{"formula": "the gas-phase dissociative electron attachment e⁻ + InMeF(dmp) → InF(dmp) + CH3⁻", "case": "dmp: 3-dimethylaminopropyl", "xc": "r²SCAN-D4//ωB97X-D3(BJ)", "remark": "not checked against measurements", "0 K thermochemical limit for the reaction [eV]": 2.58}
{"formula": "B-Ta2O5", "case": "B_i, in the growth that favours it most, with chemical potentials relative to the elements of -0.82 eV for B", "xc": "r²SCAN with HSE06 band edges", "remark": "a lower state may be missing; not checked against measurements", "formation energy in the +3 charge state with the Fermi level at the valence band maximum [eV]": -9.64, "formation energy for EF in the middle of the band gap [eV]": -2.53}
{"formula": "Ru60W15N25 (amorphous)", "case": "melt-quenched", "xc": "r²SCAN on PBEsol geometries", "remark": "a learned potential made the glass", "density of states at the Fermi energy N(EF) [states/(eV atom)]": 0.67}
{"formula": "amorphous InGaZnO4 of low density (5.53 g/cm³)", "case": "O atom (bonded to 1 In and 2 Ga; 3.18 Å from the defect) at an O vacancy (charge 0; the missing O was bonded to 2 In and 1 Ga; nearest metals In at 1.5 Å, Ga at 1.7 Å, In at 2.5 Å, Zn at 3.2 Å and In at 3.5 Å)", "xc": "HSE06 on r²SCAN geometries", "remark": "such values missed their lab check; a learned potential made the glass", "¹⁷O quadrupole coupling constant (C_Q) [MHz]": 5.41}
{"formula": "the gas-phase reaction MoOCl → MoCl + O", "xc": "ωB97M-V//PBE0-D3(BJ)", "remark": "not checked against measurements", "ΔH_298K of reaction [kJ mol⁻¹]": 589.6}
{"formula": "alpha-cristobalite SiO2 (101) surface, single silanol coverage 4.9 /nm²", "case": "reaction O-SiMe3* + Sn(NMe2)4 → O-Sn(NMe2)3* + SiMe3(NMe2) (inhibitor's displacement; following O-H* + SiMe3(NMe2) → O-SiMe3* + HNMe2; the grafted Si is bonded to one O of the surface), 1.63 nm² cell", "xc": "RPBE//r²SCAN+rVV10", "remark": "not checked against measurements; a lower path may exist; includes a rearrangement after desorption", "Ea,overall incl. desorption (largest energy increase from any state to a later one) [eV]": 3.46}
{"formula": "monoclinic ZrO2", "sg": "No. 14", "case": "N_O–H_i, charge -1, spin 1/2, on the O site with 3 Zr at a mean 2.09 Å, about C1 symmetry, nucleus: Zr with 7 O at 2.03 to 2.28 Å, 3.35 Å from the atom with the most spin", "xc": "DFT-HSE06", "remark": "hardly checked against measurements for such a metal; this charge is never the stable one; much of the isotropic part may be the PAW potential's error; the isotropic part is numerically unsure by about 3 MHz; the orbital term is left out, and may be large; the isotropic part lacks core polarization", "isotropic component of the ⁹¹Zr hyperfine tensor [MHz]": 10.7}
{"formula": "water-mediated B–F bond cleavage in aqueous [B(OH)2F–F]⁻", "case": "3 further explicit waters, in pure water, dissociative path", "xc": "DLPNO-CCSD(T)/CBS//B3LYP-D4 plus ωB97M-V/SMD solvation", "remark": "this method missed its lab check", "activation free energy at 25 °C (largest rise from the reactants or any earlier minimum) [kJ mol⁻¹]": 64.4, "common logarithm of the transition-state theory (TST) rate per bond per second in pure water at 25 °C": 1.5}
{"formula": "CH2* -> CH* + H* on PtSi(011) with Si termination, in the b < a < c setting", "xc": "rev-vdW-DF2", "remark": "not checked against measurements; the surface itself rearranges", "reaction energy relative to isolated adsorbed species, without coadsorbate interactions [eV]": 0.46}
{"formula": "the reaction CNH2* → CNH* + H* on Si-terminated NiSi2(111)", "xc": "RPBE//rev-vdW-DF2", "activation energy from the adsorbed reactant [eV]": 0.93}
{"formula": "amorphous oxide of In and Zn in the atomic ratio 2:1", "case": "O atom (neighbours In at 2.10 Å (which has 4 O), In at 2.20 Å (6 O), In at 2.21 Å (5 O), In at 2.29 Å (6 O); 3.2 Å from the defect) at an O vacancy (charge +1; the missing O was bonded to 3 In; nearest metals In at 1.9 Å, In at 2.1 Å, In at 2.2 Å, Zn at 3.5 Å and Zn at 3.6 Å)", "xc": "HSE06 on r²SCAN geometries", "remark": "not checked against measurements; a learned potential made the glass; the structure isn't a minimum in HSE06; it may ionize in a larger cell; this form is never the stable one in HSE06", "isotropic component of the ¹⁷O hyperfine tensor [MHz]": -52.1, "principal value of A(¹⁷O) with the smallest magnitude [MHz]": -42.3, "¹⁷O hyperfine coupling Ayy (intermediate-magnitude principal value) [MHz]": -42.8, "principal ¹⁷O HFCC (largest in magnitude) [MHz]": -71.1}
{"formula": "2×1-reconstructed Si(100) slab with both atoms of every dimer singly H-terminated", "case": "reacted 3-hexyne (inserted into a surface Si-Si bond), coverage 0.85 per nm²", "xc": "r²SCAN on r²SCAN+rVV10 geometries", "remark": "other products may be lower", "vacuum level with the adsorbate relative to that of the adsorbate-free surface [eV]": -0.43}
{"formula": "gas-phase reaction HfCl(NMe2)3 → HfCl(NMe2)2 + NMe2", "xc": "a collision-limit estimate on r²SCAN-D4//PBE0-D3(BJ)", "remark": "not checked against measurements", "log10 of the upper-bound first-order rate constant (s⁻¹) in the high-pressure limit at 200 °C": -21.2, "log10 of the upper-bound first-order rate constant (s⁻¹) in the high-pressure limit at 300 °C": -14.0, "log10 of the upper-bound first-order rate constant (s⁻¹) in the high-pressure limit at 400 °C": -8.9}
{"formula": "the reaction Rh(CH3)(PF3)2* → Rh(PF3)2* + CH3* on Rh(211)", "xc": "RPBE//rev-vdW-DF2", "activation energy from the adsorbed reactant [eV]": 0.09}
{"formula": "gaseous WO2Cl2", "case": "name: dichlorodioxotungsten", "xc": "B2GP-PLYP-D3(BJ)//ωB97X-D3(BJ)", "remark": "not checked against measurements", "IP_ad [eV]": 11.71, "EA_vert [eV]": 1.31, "adiabatic electron affinity [eV]": 1.99, "anion VDE [eV]": 2.60}
{"formula": "hydrolytic scission of the Si–N linkage of Si(NHSiH3)3-NH2, a molecular model of silicon nitride, facilitated by F⁻ in aqueous medium", "case": "3 further explicit waters, etchant at 1 mol/L, associative path", "xc": "LC-ωPBE-D3(BJ)/SMD//B3LYP-D4", "remark": "this method missed its lab check", "relative Gibbs energy of the pre-reactive complex (25 °C, separated reactants as zero) [kJ mol⁻¹]": 23.5, "Gibbs free energy change at 25 °C from the separated reactants to transition state 1 (Si-O bond-forming step) [kJ mol⁻¹]": 104.6, "Gibbs energy of the addition intermediate at 25 °C measured from the isolated reactants [kJ mol⁻¹]": 14.1, "Gibbs energy ΔG of the post-reactive complex relative to the reactants at infinite separation (25 °C) [kJ mol⁻¹]": -26.3}
{"formula": "gas-phase reaction Si(CH3)3(N(CH3)2) + SiF(OSiH3)3 → SiF(CH3)3 + Si(OSiH3)3(N(CH3)2)", "case": "second reactant: a molecular model of a fluoride; surface modeled: silica", "xc": "transition-state theory with Eckart tunneling on PW6B95-D3(BJ)//ωB97X-D3(BJ)", "remark": "not checked against measurements", "log10 of the high-pressure-limit rate constant (cm³ molecule⁻¹ s⁻¹) at 100 °C": -28.5, "log10 of the high-pressure-limit rate constant (cm³ molecule⁻¹ s⁻¹) at 200 °C": -26.3, "log10 of the high-pressure-limit rate constant (cm³ molecule⁻¹ s⁻¹) at 300 °C": -24.8, "log10 of the high-pressure-limit rate constant (cm³ molecule⁻¹ s⁻¹) at 400 °C": -23.7}
{"formula": "fluorinated monoclinic HfO2(-111) with a surface F density of 18.3 × 10¹⁴ cm⁻²", "case": "surface Hf atom (bonded to 3 O and 4 F, and to O of the adsorbate; 2.1 Å below the adsorbate-free surface's top heavy atom) beside intact adsorbed acetic acid, coverage 0.76 per nm²", "xc": "r²SCAN ΔSCF on r²SCAN+rVV10 geometries", "remark": "its lab check passed, but had no case like this; the surface is metastable, as it has a lower form; its calibration, in a metal, may not carry over; a bond of the surface opens; less sure for a transition metal in a compound", "Hf 4f7/2 XPS peak position on a binding-energy scale zeroed at the adsorbate-free surface's vacuum level and calibrated with one measured line [eV]": 24.85}
{"formula": "the gas-phase dissociation GaHEt⁺ → GaEt⁺ + H", "xc": "ωB97M-V//ωB97X-D3(BJ)", "remark": "not checked against measurements", "ΔE of dissociation at 0 K [eV]": 2.70}
{"formula": "freestanding (11-20)-oriented film of wurtzite GaN (P63mc, 16 cation layers thick)", "case": "bare", "xc": "one-shot HSE06 on r²SCAN+rVV10 orbitals and geometries", "remark": "this method missed its lab check; the k-mesh can miss a band edge", "depth of the bulk valence band maximum below the average of the two surface vacuum levels [eV]": 6.64}
{"formula": "CH2NH* → CHNH* + H* on Si-terminated TiSi(210) (b < c < a)", "xc": "r²SCAN+rVV10//rev-vdW-DF2", "remark": "not checked against measurements", "reaction energy relative to isolated adsorbed species, without coadsorbate interactions [eV]": 0.12}
{"formula": "InCl2(NC4H8) → InCl(NC4H8) + Cl (gas phase)", "case": "ligand: pyrrolidino", "xc": "PBE0-D3(BJ)//ωB97X-D3(BJ)", "remark": "not checked against measurements", "D_0 [eV]": 3.51}
{"formula": "gas-phase reaction Al(CH3CH(CH2)CH3)3 → Al(CH3CH(CH2)CH3)2 + CH3CH(CH2)CH3", "xc": "a collision-limit estimate on ωB97M(2)//PBE0-D3(BJ) with Lindemann falloff", "remark": "not checked against measurements", "log k upper limit (base 10, k in s⁻¹) at 300 °C and 100 Pa N2": -9.3}
{"formula": "fcc Ir", "sg": "Fm-3m", "case": "Mn migration by the vacancy mechanism, path: the lowest for long-range travel, on Ir's site, paired with a vacancy of Ir", "xc": "DFT-PBEsol", "remark": "a rival form or path lies close; it may have changed its form; this method missed its lab check", "lowest migration barrier over all orientations under -2% biaxial strain in the (111) plane [eV]": 2.522, "lowest migration barrier over all orientations under +2% biaxial strain in the (111) plane [eV]": 2.196}
{"formula": "atomic F adsorbed on Mo(110) precovered with 8.9 C per nm²", "case": "1.12 nm² cell", "xc": "r²SCAN+rVV10//rev-vdW-DF2", "remark": "the same calculation in rev-vdW-DF2 missed its lab check on clean surfaces; the surface itself rearranges; the layer rearranges into a lower form than its reference; the layer has a lower arrangement that the search missed; may include a further rebuilding of the surface", "E_ads (negative if bound) [eV]": -5.82, "weakening of adsorption relative to the clean surface (positive if weaker) [eV]": -0.67}
{"formula": "interstitial carbon near the 4H-SiC(11-20)/SiO2 interface", "case": "0.8 Å into the amorphous SiO2 from interface 1, bonded to 1 C + 1 O at charge +2, bonded to 1 C + 1 O + 1 Si at charge 0", "xc": "HISS", "remark": "one site in one model; the same calculation in HSE06 missed its lab check", "Hubbard U of the defect level, U_eff, with q = +1 as the middle charge state [eV]": -1.37}
{"formula": "4H-SiC", "sg": "P63mc", "case": "N on C's site next to a vacancy of Si, 4H polytype, charge -1, spin 1, on the hexagonal site of C and the quasi-cubic site of Si, about Cs symmetry, nucleus: Si with 4 C at 1.84 to 1.90 Å, 1.84 Å from the atom with the most spin, mean of 2 alike", "xc": "PBEsol on HSE06 geometries", "net unpaired spin inside the atomic Voronoi polyhedron [electrons]": 0.019}
{"formula": "H-decorated Ge dangling-bond defect (two Ge-Ge back bonds, one Ge-O back bond) close to the Ge(001)-SiO2 interface", "case": "0.6 Å into the Ge from interface 1", "xc": "DFT-r2SCAN", "remark": "one site in one model; a lower structure may be missing; not checked against measurements", "passivation energy relative to H2 molecules (negative if exothermic) with the Fermi level at Ge midgap [eV]": -0.50}
{"formula": "gas-phase ligand exchange between RhCl(CO)2 and SiH2Cl2 to form RhH(CO)2 and SiHCl3", "xc": "ωB97X-D3(BJ)", "first reactant's reacting Rh–Cl bond length [Å]": 2.24, "Rh–Cl Mayer bond order in the first reactant (reacting bond)": 0.84, "net charge on the Rh atom in reactant 1 by Hirshfeld partitioning [e]": 0.27, "second reactant's reacting Si–H bond length [Å]": 1.47, "second-reactant Mayer bond order for the Si–H bond that undergoes reaction": 0.94, "Hirshfeld charge at the Si center of the second reactant [e]": 0.35}
{"formula": "a-InGaZnO (In:Ga:Zn = 1:1:4) with one O atom replaced by Cl", "case": "at an O site originally bonded to Ga at 1.82 Å, Zn at 1.90 Å, Zn at 1.94 Å, Fermi level at the conduction band minimum, against ½Cl2 and ½O2", "xc": "DFT-HSE06", "remark": "a learned potential made the glass; not checked against measurements; one site in one model", "energy required to form the defect in charge state +1 [eV]": 1.67, "energy required to form the defect in charge state -1 [eV]": 2.38}
{"formula": "clean tungsten (110) surface", "case": "reaction HfCl4 → HfCl3* + Cl* at a full inhibitor layer of p-toluidine (bound by toluidine → C7H8N* + ½ H2; 2.0 per nm²), 1.48 nm² cell", "xc": "r²SCAN+rVV10", "remark": "not checked against measurements", "E(adsorbed products) − E(separated reactants) [eV]": -0.81}
{"formula": "polar orthorhombic (Pca21) ZrO2 with Lu on 12.5% of the cation sites and compensating vacancies on 3.12% of the O sites", "case": "stress-free, one quasi-random Zr28Lu4O62 cell, uniform polarization reversal through the tetragonal structure", "xc": "r²SCAN+rVV10", "VTS per cation [Å^3]": 34.20, "computed electronic band gap (at the transition state) [eV]": 4.11}